We ran r2SCAN on interstitial O near the interface of amorphous HfO2 on amorphous In2O3 (2.9 Å into the amorphous In2O3 from interface 2, bonded to 1 Hf + 2 In at charge +1, bonded to 4 In at charge -2) (remark: one site in one model; the glass itself may hold the carrier; the defect moves or rebonds away from this site; a charge may be bound only by the small cell; the same calculation in HSE06 missed its lab check) and found that its thermodynamic charge-state transition energy (+1/0) measured from the valence band top of amorphous In2O3 is 0.45 eV.